Simulation summary

G₀W₀@HSE06 (with r2SCAN's spin-orbit coupling added) gives KAuS in Cmcm (start: HSE06) a min. Eg^dir (G0W0+SOC, HSE06 start) of 3.96 eV and a difference between the lowest direct and fundamental band gaps (E_dir − Eg) from G₀W₀ on top of HSE06, including SOC of 0.26 eV.
G₀W₀@HSE06 (with r2SCAN's spin-orbit coupling added) gives LiZnPS4 in I-4 (start: HSE06) a min. Eg^dir (G0W0+SOC, HSE06 start) of 5.27 eV and a difference between the lowest direct and fundamental band gaps (E_dir − Eg) from G₀W₀ on top of HSE06, including SOC of 0.43 eV.
G₀W₀@HSE06 (with r2SCAN's spin-orbit coupling added) gives BaCdO2 in Cmcm, #63 (start: HSE06) a min. Eg^dir (G0W0+SOC, HSE06 start) of 3.42 eV and a difference between the lowest direct and fundamental band gaps (E_dir − Eg) from G₀W₀ on top of HSE06, including SOC of 0.31 eV.